Calculated properties

| Compound | Symmetry | Method | Formation energy from the elements [eV per atom] |
|---|---|---|---|
| monoclinic ordered Ba2ZnSb0.5As0.5Bi | Cm | r2SCAN | -1.00 |
| cubic YLaPdCu | F-43m | optB88-vdW | -0.54 |